Computed values

crystal; symmetry; case; theory; remark; Ta-site bond distance averaged over the first neighbor shell [Å]
Mo2S3Ta2Te5; P3m1, trigonal; fixed Mo2V2S3Te5 cell; r2SCAN+rVV10; doubtful: a label or description may not fit the structure that was computed; 2.660
ScTa5; C2/m, monoclinic; -; r2SCAN; -; 3.068